DFT results

[rev-vdW-DF2//r²SCAN+rVV10] Ti(OMe)4 adsorbed on hydroxylated anatase TiO2(001), with 4.7 terminal OH per nm², coverage 0.78 per nm², intact (remark: not checked against measurements; the real surface's reconstruction is left out; counts from the monomer, though the vapour can be largely dimers): adsorption energy (negative if bound) = -1.76 eV
[ωB97M-V/SMD//B3LYP-D4 with no outer waters] aqueous I⁻ association ([Cu(H₂O)₆]²⁺ + I⁻ = [CuI(H₂O)₄]⁺ + 2 H₂O) (remark: this method missed its lab check; the method's mean absolute error on like measurements is 8.1 log units): log10 of the binding constant at 25 °C = 6.4, standard Gibbs energy of reaction at 25 °C = -36.4 kJ/mol
[r2SCAN] amorphous indium gallium zinc oxide with an atomic ratio of In:Ga:Zn = 4:2:3, In atom (bonded to 6 O; 3.67 Å from the defect) at an O vacancy holding one H (charge +1; as H on metal; the missing O was bonded to 3 In and 1 Zn; nearest metals In at 2.1 Å, In at 2.3 Å, Zn at 2.4 Å, In at 2.7 Å and Zn at 3.1 Å) (remark: not checked against measurements; a learned potential made the glass; without the cell's charged background, about 0.2 eV higher per unit of positive charge; with the core hole its sign may differ): initial-state In 1s binding-energy shift (relative to its element's mean in the defect-free film) = -0.18 eV, initial-state In 1s binding-energy shift (relative to the same atom without the defect) = 0.17 eV
[r²SCAN+rVV10//rev-vdW-DF2] CH₂CHCHO* dissociation to CH₂CHCO* + H* at the (0001) surface of ruthenium (remark: the same calculation in rev-vdW-DF2 missed its lab check): activation barrier from the adsorbed reactant = 0.15 eV, energy of the transition state relative to the gas-phase reactant = -2.70 eV
[HSE06] amorphous InGaZnO4 of low density (4.75 g/cm³), O vacancy holding one H (charge 0; as H on metal; the missing O was bonded to 1 In, 1 Ga and 1 Zn; nearest metals In at 1.8 Å, Zn at 2.0 Å, Ga at 2.3 Å, In at 3.7 Å and Zn at 4.1 Å) (remark: not checked against measurements; a learned potential made the glass): energy relative to the mean of the two neighbouring charge states (positive if this form is never stable) = 0.34 eV
[r²SCAN+rVV10//rev-vdW-DF2] dissociation of Al(CH₃CH(CH₂)CH₃)2(Me-amd)* into Al(CH₃CH(CH₂)CH₃)(Me-amd)* and CH₃CH(CH₂)CH₃* on Al/Co-terminated CoAl(110), Me-amd: N,N'-dimethylacetamidinate (remark: the same calculation in rev-vdW-DF2 missed its lab check; the program warned about an electronic state; the saddle has no imaginary mode on a rigid slab; the slab's lower magnetic state isn't used): activation barrier from the adsorbed reactant = 0.33 eV
[r²SCAN+rVV10 on rescaled rev-vdW-DF2 geometries] Ti_Si defect in the topmost plane of the Si-terminated (011) surface of IrSi, lattice constants ordered b < a < c (remark: the same calculation in rev-vdW-DF2 missed its lab check on pure metals; reference state: a whole plane shifted sideways, so it may depend on the slab's size): segregation energy (from the like site 4.5 Å deep, negative if this site is favored) = -0.08 eV
[RPBE//r²SCAN+rVV10] disordered RuO₂/Ru(0001) with 3.8 OH nm⁻², a stand-in for ruthenium's native oxide, reaction Ru(tmm)(CO)3 → Ru(CO)3* + tmm* (Ru(tmm)(CO)3 = tricarbonyl(trimethylenemethane)ruthenium), 1.57 nm² supercell (remark: r2SCAN+rVV10 missed its lab check on barriers; its electronic state is in doubt; one patch of a glass that a learned potential made): transition-state energy (relative to the separated reactants) = 2.97 eV
[B2GP-PLYP-D3(BJ)//ωB97X-D3(BJ)] dissociative ionization of gaseous WO₂(NH₂) to WO₂⁺ + NH₂ + 2e⁻ by electron impact (remark: not checked against measurements): thermochemical threshold energy at 0 K = 13.24 eV
[r²SCAN+rVV10] a free-standing (101) film of 5 cation layers cut from tetragonal (P42/nmc) HfO2, indexed on a 3.6 × 3.6 × 5.2 Å cell, at +1.5% biaxial strain, bare (remark: not checked against measurements; it may have no barrier to the lower form; only metastable; the k-mesh can miss a band edge): ionisation energy (mean of both faces) = 7.14 eV, electron affinity (mean of both faces) = 2.50 eV, theoretical band gap (counting any surface states) = 4.64 eV
[r²SCAN + a Boltzmann size-effect model] NiB in Cmcm, (010) top surface, current along [100], single crystal with fully diffuse surfaces (remark: not checked against measurements; its bulk resistivity comes from a calculation that missed its lab check): square-wire resistivity at 295 K (5 nm wide) = 47.5 μΩ cm, square-wire resistivity at 295 K (10 nm wide) = 28.9 μΩ cm, square-wire resistivity at 295 K (20 nm wide) = 19.7 μΩ cm
[ωB97M-V/C-PCM//B3LYP-D4] water attack facilitated by H₃PO₄(aq) on the SiN_x model cluster Si(OH)₃-NHSi(OH)₃ with rupture of the Si–N bond, explicit solvation by 3 further H2O, 1 mol dm⁻³ etchant, by an associative mechanism (remark: this method missed its lab check): Gibbs energy of the reactant complex relative to the separated reactants (25 °C) = 27.0 kJ/mol, Gibbs energy of the first transition state relative to the separated reactants (Si-O forms, 25 °C) = 54.0 kJ/mol, Gibbs energy of the intermediate relative to the separated reactants (adduct, 25 °C) = 30.1 kJ/mol, Gibbs energy of the product complex relative to the separated reactants (25 °C) = -41.0 kJ/mol